| Formula | Case | Functional | Remark | Surface-normal component of the infrared intensity per cell [km/mol] |
|---|---|---|---|---|
| amorphous SiO2 with 4.1 OH per nm² | band of the bend of OH bonded to Si (mixed with the bend of OH bonded to Ru and Si; Si-O stretch of OH bonded to Si; the higher in wavenumber of 2 such; one mode per cell) at the reacting site before the step O-H* + O-Ru(C5H5)* → (O)2Ru* + CpH (earlier: RuCp2 binds at O-H and loses Cp as CpH), 1.5 nm² cell | DFT (PBEsol) | not checked against measurements; one small patch, and a learned potential made the glass | 3.5 |